When tetragonal Ni5GeAs (space group P4/mmm) is calculated with HSEsol, the density of states within about 0.4 eV of the Fermi level is 0.387 states/eV per atom.